Calculated properties

Na$_2$AlUS$_5$ (space group Cmc2$_1$); DFT (r2SCAN); theoretical least direct gap 0.99 eV; theoretical band gap with spin-orbit coupling 0.78 eV
BaPb$_5$S$_6$ (space group C2/m); hybrid DFT (HSE06); theoretical least direct gap 1.56 eV; theoretical band gap with spin-orbit coupling 1.07 eV; theoretical least direct gap with spin-orbit coupling 1.07 eV
Li$_2$PrIrH$_8$ (space group P$\bar{3}$m1); DFT (r2SCAN) (remark: 4f levels left out); theoretical least direct gap 2.46 eV; theoretical band gap with spin-orbit coupling 2.08 eV; theoretical least direct gap with spin-orbit coupling 2.36 eV
RbSO₃F (space group Pnma); hybrid DFT (HSE06); theoretical least direct gap 7.35 eV; theoretical band gap with spin-orbit coupling 7.35 eV
CuFeCr$_4$Se$_8$ (space group F$\bar{4}$3m); hybrid DFT (HSE06); theoretical least direct gap 1.22 eV
Ba2PmMoO6 (space group C2/m); hybrid DFT (HSE06) (remark: 4f levels left out); theoretical least direct gap 1.30 eV
MoSI (space group F-43m); hybrid DFT (HSE06); theoretical least direct gap 1.89 eV; theoretical band gap with spin-orbit coupling 1.66 eV; theoretical least direct gap with spin-orbit coupling 1.83 eV
SbO$_2$(OH) (space group Fdd2); hybrid DFT (HSE06); theoretical least direct gap 3.16 eV; theoretical band gap with spin-orbit coupling 3.17 eV; theoretical least direct gap with spin-orbit coupling 3.17 eV
YMgTiS$_4$ (space group Imma); hybrid DFT (HSE06); theoretical least direct gap 2.13 eV
HoTmO$_2$(CN$_2$) (space group P3m1); hybrid DFT (HSE06) (remark: 4f levels left out); theoretical least direct gap 5.24 eV
LiTlCeBr$_6$ (space group P$\bar{3}$1c); hybrid DFT (HSE06); theoretical least direct gap 1.70 eV; theoretical band gap with spin-orbit coupling 1.49 eV; theoretical least direct gap with spin-orbit coupling 1.55 eV
C$_{12}$H$_{10}$CoN$_8$ (space group P$\bar{1}$); hybrid DFT (HSE06); theoretical least direct gap 2.79 eV
ZnC6H2O4N2·2H2O (space group P-1); hybrid DFT (HSE06); theoretical least direct gap 3.80 eV; theoretical band gap with spin-orbit coupling 3.61 eV
RbHSO$_4$ (space group Pc); hybrid DFT (HSE06); theoretical least direct gap 7.43 eV; theoretical band gap with spin-orbit coupling 7.37 eV
Fr$_2$IrF$_6$ (space group I4/mmm); DFT (r2SCAN); theoretical least direct gap 0.56 eV
Ca$_2$YBiO$_6$ (space group R3); hybrid DFT (HSE06); theoretical least direct gap 3.96 eV; theoretical band gap with spin-orbit coupling 3.84 eV; theoretical least direct gap with spin-orbit coupling 3.98 eV